DFT results

Co3IrRhRu2 [Pm] was studied in DFT-r2SCAN (remark: doubtful: it includes the strain energy of another functional's geometry), where its formation energy referenced to the R3m phases of Ru2Rh2Co3 and Ru2Ir2Co3 equals -2.570 meV/atom.